Crystal  Symmetry  Theory  Volume [Å³/atom]
ScGaO₃  #148  MACE-MPA-0 (machine-learned potential)  11.0